Relaxed structures from a DFT study of a free-standing 0.61 nm diameter [0001] nanowire of VSi2 (P6222); 15 atoms per repeat

They can include metastable forms, forms that only their symmetry keeps from distorting, and reference structures, such as a clean host or a free molecule. Many lattices were held, and may come from another functional.

A wire (10 Si and 5 V atoms), relaxed in PBEsol:
15
Lattice="6.3219 0 0 0 16.3 0 0 -8.15 14.1162" pbc="T F F"
Si 3.749 4.285 4.513
Si 1.567 3.677 5.177
Si 2.556 6.194 5.433
Si 3.444 2.051 5.818
V 5.584 3.681 5.984
Si 4.735 6.016 6.344
V 0.725 5.384 6.811
V 3.176 4.123 7.167
V 1.075 2.819 7.532
Si 5.043 2.249 7.894
Si 2.875 6.504 7.888
Si 2.898 1.393 8.222
V 5.243 4.638 8.446
Si 1.415 4.76 9.08
Si 3.285 3.351 9.562

A wire (10 Si and 5 V atoms), relaxed in PBEsol:
15
Lattice="6.3219 0 0 0 16.3 0 0 -8.15 14.1162" pbc="T F F"
Si 3.669 4.482 4.471
Si 1.508 3.806 5.121
Si 2.646 6.369 5.549
V 5.488 3.572 5.791
Si 3.118 1.861 6.078
Si 4.85 5.936 6.258
V 0.831 5.445 6.848
V 3.194 4.075 7.058
V 0.831 2.705 7.268
Si 4.851 2.215 7.859
Si 3.117 6.287 8.039
V 5.488 4.579 8.325
Si 2.646 1.782 8.568
Si 1.508 4.343 8.995
Si 3.67 3.669 9.645

A wire (10 Si and 5 V atoms), relaxed in r2SCAN:
15
Lattice="6.3219 0 0 0 16.3 0 0 -8.15 14.1162" pbc="T F F"
Si 3.732 4.283 4.512
Si 1.557 3.721 5.17
Si 2.558 6.202 5.416
Si 3.411 2.056 5.86
V 5.583 3.68 5.975
Si 4.714 6.018 6.372
V 0.73 5.437 6.825
V 3.143 4.144 7.167
V 1.111 2.761 7.505
Si 5.05 2.221 7.853
Si 2.84 6.55 7.859
Si 2.927 1.372 8.275
V 5.291 4.595 8.438
Si 1.413 4.719 9.086
Si 3.309 3.364 9.56

A wire (10 Si and 5 V atoms, net moment 0.5 μB), relaxed in r2SCAN:
15
Lattice="6.3219 0 0 0 16.3 0 0 -8.15 14.1162" pbc="T F F"
Si 3.73 4.294 4.511
Si 1.564 3.697 5.169
Si 2.555 6.211 5.431
Si 3.443 2.049 5.825
V 5.595 3.668 5.936
Si 4.717 5.98 6.343
V 0.722 5.429 6.83
V 3.134 4.127 7.158
V 1.134 2.782 7.526
Si 5.032 2.295 7.862
Si 2.879 6.508 7.891
Si 2.947 1.347 8.246
V 5.228 4.672 8.495
Si 1.411 4.736 9.088
Si 3.279 3.331 9.561
